Computed values

[r²SCAN+rVV10+SOC] Cu₄RbFr₃ (space group Pmmm): calculated E_gap = 0.00 eV